rev-vdW-DF2//r²SCAN+rVV10 predicts that the reaction [C2H6N]* + Hf(MeCp)2Me(OMe) → Me* + [C2H6N]Hf(MeCp)2(OMe) (Hf(MeCp)2Me(OMe) = methoxo(methyl)bis(methylcyclopentadienyl)hafnium) at a full inhibitor layer of bis(dimethylamino)dimethylsilane (bound by SiMe2(NMe2)2 → SiC4H12N* + C2H6N*; 1.3 per nm²) on clean W(110) (1.48 nm² surface unit cell) (remark: not checked against measurements; from a constrained structure, not a true saddle) has a transition-state energy (relative to the separated reactants) of 2.09 eV and an activation barrier (from the adsorbed state) of 2.76 eV.
r²SCAN gives an In atom (with a share of the trapped electrons; neighbours O at 2.03, 2.18, 2.18 and 2.39 Å; nearest metal In at 2.83 Å; 1.65 Å from the defect) at an O vacancy (charge 0; the missing O was bonded to 3 In; nearest metals In at 1.6 Å, In at 2.0 Å, In at 2.3 Å, In at 3.6 Å and In at 3.6 Å) in amorphous indium-zinc oxide (2:1 In:Zn) (remark: a learned potential made the glass; it may ionize in a larger cell) a gain of s electrons in the atom's sphere (relative to the same atom without the defect) of 0.09.
scalar-relativistic r²SCAN predicts that the Al + Mo system (two neutral atoms in free space) (lowest-lying state found, rV(r)/(Z_1Z_2) in atomic units) (remark: not checked against measurements) has a screening function (0.2 Å apart) of 0.257, a screening function (0.25 Å apart) of 0.197, a screening function (0.3 Å apart) of 0.154, a screening function (0.35 Å apart) of 0.124, a screening function (0.4 Å apart) of 0.102 and a screening function (0.45 Å apart) of 0.0840.
harmonic transition-state theory on r²SCAN+rVV10//rev-vdW-DF2 gives the surface reaction Ti(NH)Br3_ads → TiBr3_ads + NH_ads at the N/Ti-terminated (100) surface of TiN (remark: the same calculation in rev-vdW-DF2 missed its lab check on barriers) a log10 of the forward rate constant in s⁻¹ (200 °C) of -15.6, a log10 of the forward rate constant in s⁻¹ (300 °C) of -10.5, a log10 of the forward rate constant in s⁻¹ (400 °C) of -6.9 and a log10 of the backward rate constant in s⁻¹ (300 °C, per site at unit coverages) of 5.5.
r²SCAN with semicore states gives an O atom (bonded to 2 In, 1 Ga and 1 Zn at 1.84 to 2.25 Å) in low-density a-InGaZnO4 model with ρ = 5.53 g·cm⁻³ (defect-free, melt-quenched sample 2) (remark: such values missed their lab check; a learned potential made the glass) a quadrupole coupling C_Q of ¹⁷O of -1.90 MHz.
r²SCAN gives an In atom (with a share of the trapped electrons; neighbours O at 2.11, 2.16, 2.16, 2.25 and 2.27 Å; nearest metal In at 2.82 Å; 3.74 Å from the defect) at an O vacancy holding one H (charge -1; as H on metal; the missing O was bonded to 1 In and 3 Zn; nearest metals Zn at 1.8 Å, Zn at 2.1 Å, In at 2.2 Å, Zn at 2.4 Å and Zn at 3.3 Å) in amorphous In-Zn oxide (In:Zn = 1:1) (remark: a learned potential made the glass; it may ionize in a larger cell; metals trap two of the electrons, and in HSE06 such forms are almost never as stable as charge +1) a gain of s electrons in the atom's sphere (relative to the same atom without the defect) of 0.06.
CCSD(T)//ωB97X-D3(BJ) gives free-electron attachment to vapor-phase N2H2 releasing one hydrogen atom and leaving N2H⁻ as a loosely bound adduct of its fragments (parent molecule: diazene) (remark: not checked against measurements) a thermochemical threshold energy at 0 K of 1.49 eV.
rev-vdW-DF2 predicts that solid Pb(Me)4 (molecular crystal, space group Pa-3, 8 formula units per primitive cell) (remark: this method missed its lab check on differences between like compounds; melting and decomposition are ignored; this method overstates metal-organics' vapor pressures, on average over tenfold; the crystal has an imaginary mode; this functional's sublimation energies depend on the pseudopotentials) has a log10 of the vapor pressure in Pa (-125 °C) of -3.1, a log10 of the vapor pressure in Pa (-75 °C) of 1.4, a log10 of the vapor pressure in Pa (-25 °C) of 4.0, a log10 of the vapor pressure in Pa (25 °C) of 5.8 and a sublimation temperature at a vapor pressure of 1 Torr of 210 K.
vdW-DF2 predicts that AlEt3 adsorbed on bare Cu(111) (molecular adsorbate, areal density 1.14 nm⁻²) (remark: the same calculation in r2SCAN+rVV10 missed its lab check; counts from the monomer, though the vapour can be largely dimers) has an adsorption energy (negative if bound) of -0.68 eV.
PBEsol on rescaled r²SCAN geometries predicts that a substrate-free layer, 1.29 nm thick, parallel to the (100) plane of nickel monoaluminide (NiAl) in No. 221 (9 atomic layers thick, Al-terminated top and bottom, top side covered with 6.1 ordered Cl adatoms per nm²) (remark: this method missed its lab check on elements' work functions) has a work function (mean of the top and bottom faces) of 4.23 eV.
LAK on r²SCAN geometries gives an O atom (bonded to 4 Zn; 2.99 Å from the defect) at interstitial H (charge -1; as H on metal; nearest metals Zn at 1.7 Å, Zn at 1.7 Å, Ga at 2.6 Å, Zn at 2.7 Å and Ga at 3.0 Å) in In-Ga-Zn oxide (amorphous, 1:3:6 metal atomic ratio) (remark: such values missed their lab check; a learned potential made the glass; usually not the lowest form at this charge; the sign means little, as η is near 1) a quadrupole coupling C_Q of ¹⁷O of 2.43 MHz.
rev-vdW-DF2//r²SCAN+rVV10 gives BF3 adsorbed on bare MgO(100) (coverage 0.71 per nm², intact) (remark: not checked against measurements) an adsorption energy (negative if bound) of -1.95 eV.
transition-state theory on optB88-vdW//r²SCAN+rVV10 (no better than guessing on published processes) predicts that the initial uptake of bis(tert-butylimido)bis(dimethylamido)molybdenum after the inhibitor (dimethylamino)trimethylsilane (100 Pa; a layer with a one-molecule gap in each cell wherever it stays) on adsorbate-free TiN(100) paired with non-crystalline Al2O3 bearing 7.2 OH per square nanometre (at 10 Pa precursor) (remark: r2SCAN+rVV10 missed its lab check on sticking probabilities; first steps on ideal surfaces, not a film's selectivity; one patch of a glass that a learned potential made; the limits are for a further step that takes 1 s or no time; the slab has a lower form; this approach missed its lab check on selectivity) has a lower limit of log10 of the uptake rate on TiN(100) over that on Al2O3 (150 °C) of 0.0 and a upper limit of log10 of the uptake rate on TiN(100) over that on Al2O3 (150 °C) of 3.8.
rev-vdW-DF2 predicts that the reaction cyclo[C(CHC)CCCHCH]* → CCHCHC(C)CHC* on Rh(211) (remark: not checked against measurements) has a reaction energy (each species adsorbed separately) of -0.38 eV.
ωB97X-D3(BJ) gives gaseous Rh(C5Me5)(CO)2⁺ (doublet, cation of: dicarbonyl(pentamethylcyclopentadienyl)rhodium) a zero-point energy of 6.550 eV.
rev-vdW-DF2 on r²SCAN+rVV10 geometries predicts that the reaction Si-Si + H2O → Si-OH + H-Si of one molecule with one Si-Si bond in amorphous hydrogenated silicon carbide (a-SiC:H) containing 42 at.% hydrogen (Si40C44H60 model) (at a 2.41 Å bond chosen as representative, where the Si under attack is bound to 3 C and 1 Si and the departing Si to 3 C and 1 Si, the latter's back bonds at 100°, 104° and 118° to the bond) (remark: not checked against measurements; the glass is a bond-switching model) has an energy of the molecule beside the bond before it reacts (relative to the free gas and the empty glass) of 0.08 eV.
B3LYP-D4/C-PCM with no outer waters predicts that the aqueous [AsO2(C2H3O2)(OH)]⁻ ion (distorted tetrahedral, singlet, ligand bound by 1 carboxyl O; ligand, in any protonation state: acetate) has a bond length from As to the ligand's carboxyl O of 1.859 Å, a bond length from As to oxo of 1.652 Å and a bond length from As to hydroxide of 1.770 Å.
transition-state theory on HSE06-D3(BJ)//r²SCAN+rVV10 predicts that the reaction O-H* + SiH3Cl → O-SiH2Cl* + H2 on methyl-functionalized amorphous SiO2 (model of SiOCH) with 2.8 Si-CH3/nm² and 1.4 OH/nm² (A = 1.45 nm², P = 10 Pa) (remark: r2SCAN+rVV10 missed its lab check on sticking probabilities; one patch of a glass that a learned potential made; the slab may have a lower form; with estimated vibrations) has a log10 of the net rate per site in s⁻¹, ignoring competing reactions (150 °C) of -11.6, a log10 of the net rate per site in s⁻¹, ignoring competing reactions (250 °C) of -9.3, a log10 of the net rate per site in s⁻¹, ignoring competing reactions (350 °C) of -7.7 and a log10 of the net rate per site in s⁻¹, ignoring competing reactions (450 °C) of -6.6.
B2GP-PLYP-D3(BJ)//ωB97X-D3(BJ) gives the gas-phase dissociative ionization e⁻ + SiH(NHtBu)2 → SiH(NHtBu)⁺ + NHtBu + 2 e⁻ (remark: not checked against measurements) a thermochemical threshold energy at 0 K of 10.32 eV.
r²SCAN-D4//ωB97X-D3(BJ) gives the gas-phase dissociative electron attachment e⁻ + AlMe2(OEt) → AlMe(OEt) + CH3⁻ (remark: not checked against measurements) a thermochemical threshold energy at 0 K of 3.37 eV.
HSE06 on r²SCAN geometries gives vacancy-assisted nickel migration in titanium diboride (TiB2) in No. 191 (substituting for Ti, as a complex with a vacant Ti site) (remark: not checked against measurements; an upper bound; a hybrid on so coarse a k-mesh is unreliable in a metal; activation energies built on it missed their lab check) a migration barrier (within the (001) plane) of 5.05 eV.
rev-vdW-DF2//r²SCAN+rVV10 gives MoO2Cl2 adsorbed on a full inhibitor layer of N,N-dimethylaniline (bound by PhNMe2 → C8H10N* + ½ H2; 2.0 per nm²) on clean Mo(110) (1.54 nm² surface unit cell) (remark: not checked against measurements) a molecular adsorption energy (negative if bound) of -2.65 eV.
r²SCAN+rVV10//rev-vdW-DF2 predicts that hydrogen transfer from adsorbed Ta(NH2)Br5 to the N-terminated ε-TaN(10-11) surface to form adsorbed Ta(NH)Br5 (remark: this method puts whole depositions too far uphill) has a reaction energy (each species adsorbed separately) of -1.54 eV.
ωB97M-V//ωB97X-D3(BJ) gives the gas-phase dissociation Hf(SiH3)(OMe)3 → Hf(SiH3)(OMe)2 + OCH3 (remark: not checked against measurements) a bond dissociation energy at 0 K of 5.42 eV.